First-principles data

Zr6Ta3Ir2Rh (Cmmm) was studied in DFT-HSE06, where its computed band gap equals 0.0 eV.